Calculations on a Mn monomer at a close-packed step on Ag(100) with r2SCAN+rVV10 yield a distance to the nearest Ag atom (at the step's foot) of 2.70 Å, a Bader charge (at the step's foot) of 0.63 e and a magnitude of its Hirshfeld spin moment (at the step's foot) of 4.83 μB.

With r2SCAN ΔSCF on r2SCAN+rVV10 geometries, we obtain for a Cl atom (in Cl2Mo; bonded to Mo) of reacted MoCl5 (split into Cl2Mo (on Ta) and 3 × Cl (on Ta)) on bare θ-TaN(0001), ending in Ta (coverage = 1.12/nm2) (remark: its lab check passed, but had no case like this; the surface is metastable, as it has a lower form; other products may be lower) a core-level Cl 2p3/2 binding energy (from the Fermi level, calibrated to one measured line) of 197.85 eV.

Calculations on N on O's site next to N on O's site in alpha-quartz GeO2 (P3121) (charge -1, spin 1/2, about C1 symmetry, nucleus: Ge with 3 O at 1.74 to 1.77 Å and 1 N at 1.81 Å, 1.81 Å from the atom with the most spin) with r2SCAN on HSE06 geometries (remark: this charge is never the stable one) yield a quadrupole coupling eQVzz/h of ⁷³Ge of 29.9 MHz and a net spin on the atom (in its Voronoi cell) of -0.005 electrons.

With binary-encounter-Bethe (BEB) theory on G0W0 levels//ωB97X-D3(BJ), we obtain for gaseous GeCl3(NH2) (name: aminotrichlorogermane) (remark: not checked against measurements) an electron-impact ionization rate coefficient (Maxwellian electrons, kT = 2 eV) of 2.5e-16 m³/s, an electron-impact ionization rate coefficient (Maxwellian electrons, kT = 3 eV) of 2.5e-15 m³/s, an electron-impact ionization rate coefficient (Maxwellian electrons, kT = 5 eV) of 1.9e-14 m³/s and an electron-impact ionization rate coefficient (Maxwellian electrons, kT = 10 eV) of 1.1e-13 m³/s.

Calculations on the formation of RhH(PF3)3* and PF3* from RhH(PF3)4* on the (111) facet of Rh already carrying 1.9 PF3* per nm² (supercell area of 1.57 nm²) with optB88-vdW//rev-vdW-DF2 (remark: the same calculation in rev-vdW-DF2 missed its lab check on clean surfaces' barriers; it binds differently on the clean surface; the clean surface's value is doubtful) yield an energy of the transition state less that on the clean surface, both relative to the gas of -0.69 eV.

With r2SCAN with half a core hole, we obtain for an O atom (neighbours Ga at 1.88 Å (which has 5 O), Ga at 2.01 Å (5 O), In at 2.23 Å (5 O), In at 2.65 Å (6 O)) in non-crystalline In-Ga oxide of metal composition In:Ga = 1:5 (pristine structure from quench run 5, 1 eV line broadening, absolute energy scale set by the measured peak of ZnO) (remark: not checked against measurements; a learned potential made the glass) a peak cross-section of the O K-edge absorption (1st of 3 peaks) of 1.22 Mb, a peak cross-section of the O K-edge absorption (2nd of 3 peaks) of 0.99 Mb and a peak cross-section of the O K-edge absorption (3rd of 3 peaks) of 0.93 Mb.

Calculations on the reaction Cu(hfac)(cod)(g) + [Al(N(CH3)2)3]2(g) → CuAl(s) + Al(N(CH3)2)2(hfac)(g) + cod(g) + 4 CH3NCH2(g) + 2 H2(g) (cod: 1,5-cyclooctadiene, hfac: hexafluoroacetylacetonate) with r2SCAN+rVV10//rev-vdW-DF2 (remark: this method missed its lab check, putting depositions too far uphill) yield an electronic reaction energy of 6.07 eV, a reaction free energy with each gas at 1 bar (200 °C) of 0.68 eV, a reaction free energy with each gas at 1 bar (300 °C) of -0.27 eV and a reaction free energy with each gas at 1 bar (400 °C) of -1.23 eV.

Calculations on Na interstitial migration in GaSb (path: the lowest for long-range travel, charge +1) with PBEsol (remark: not checked against measurements) yield a migration barrier of 0.87 eV, a migration volume (positive if pressure raises the barrier) of 6.2 Å³, a slope of the migration barrier with tensile biaxial strain in the (001) plane of -20 meV/%, a slope of the migration barrier with tensile strain under uniaxial stress along [110] (minimum over orientations) of -30 meV/% and a slope of the migration barrier with tensile strain under uniaxial stress along [110] (maximum over orientations) of 11 meV/%.

With HSE06, we obtain for a Ni-for-Al substitution (Ni_Al) in AlN (q = -2, 1 unpaired spin) (remark: rough, as an atom is too loosely held to be harmonic) a stretching force constant between Ni and N (the nearest N) of 5.6 eV/Å², a stretching force constant between Ni and N (the 2nd to 3rd nearest N) of 2.8 eV/Å² and a stretching force constant between Ni and N (the 4th nearest N) of 2.7 eV/Å².

Calculations on the intermediate in the aqueous cleavage of the Hf-O bond of Hf(OH)3-OTi(OH)3 (a cluster model of doped or mixed HfO2) by F⁻ (3 further explicit waters, etchant at 1 mol/L, a path on which the metal first binds the new group; at this point: with the bond whole and a new group other than water on the metal) with B3LYP-D4/C-PCM yield a Hf-O distance (bond to the leaving group) of 2.089 Å, a Hf-F distance (new bond) of 2.024 Å and an angle between the new bond and the bond to the leaving group of 174 degrees.

With rev-vdW-DF2, we obtain for an ordered monolayer of the phosphonic acid C18H39O3P (R-PO(OH)2 → RPO3H* + ½ H2, R = octadecyl) on bare Pt(111) surface (packing density 5 molecules/nm², 1 per supercell) (remark: not checked against measurements; includes a rearrangement of the surface) a reaction energy per molecule (from the uncoated surface and the gas, negative if favourable) of -2.18 eV and a reaction energy per area (from the uncoated surface and the gas, negative if favourable) of -10.9 eV/nm².

With HSE06, we obtain for the Hf–Li complex (Hf_Ga–Li_Ga) in beta-Ga2O3 (C2/m, monoclinic) (charge +1, spin 1, on the Ga site with 4 O at a mean 1.84 Å and the Ga site with 6 O at a mean 2.00 Å, about C1 symmetry, nucleus: Ga with 6 O at 1.92 to 2.09 Å, 2.02 Å from the atom with the most spin) a quadrupole coupling eQVzz/h of ⁶⁹Ga of 13.0 MHz, a field-gradient asymmetry η of 0.43, a net spin on the atom (in its Voronoi cell) of -0.007 electrons, a net s spin on the atom (in its PAW sphere) of -0.004 electrons and a net p spin on the atom (in its PAW sphere) of -0.007 electrons.